compound, system, theory, remark, result
pristine (0001) facet of α-phase Al2O3, "surface Al atom (bonded to 3 O, and to Cl of the adsorbate; 0.4 Å above the adsorbate-free surface's top heavy atom; one of 3 alike) beside intact adsorbed ZrCl4, 0.73 nm⁻² coverage", r²SCAN ΔSCF on r²SCAN+rVV10 geometries, "its lab check passed, but had no case like this", ΔEB(Al 2p3/2) relative to the substrate line 0.40 eV; Al 2p3/2 initial-state shift vs. the substrate line 0.20 eV; relaxation contribution to the Al 2p3/2 chemical shift with respect to the substrate peak 0.20 eV
bare Mo(110) surface, "reaction [C5H4N]* + Hf(NMe2)4 → NMe2* + [C5H4N]Hf(NMe2)3* (Hf(NMe2)4 = tetrakis(dimethylamido)hafnium) at a full inhibitor layer of pyridine (bound by pyridine → C5H4N* + ½ H2; 4.6 per nm²), less one molecule per cell,, cell footprint 1.54 nm²", r²SCAN+rVV10, not checked against measurements, "reaction energy with the products still adsorbed, referenced to the separated reactants -0.54 eV"
rutile-type iridium dioxide, -, r²SCAN + Boltzmann transport, this method missed its lab check, "electron mean free path λ along a at 295 K, from the ρλ product and the phonon-limited resistivity 14.8 nm; c-axis electron mean free path at 295 K, ρλ/ρph 13.3 nm; current-weighted average electronic mean free path in the a direction at 295 K 17.0 nm; electron mean free path along [001], weighted by contribution to the current, at 295 K 13.9 nm"
monoclinic zirconium oxide, "hydrogen interstitial defect, spin state with total moment 1 μB for defect charge 0 and 0 μB for defect charge -1, metastable form of the defect at charge 0", HISS, one charge is never the lowest (negative U); such values missed their lab check, vertical emission energy for radiative electron capture at charge state 0 0.91 eV; vertical photoionization energy for electron emission from charge state -1 4.75 eV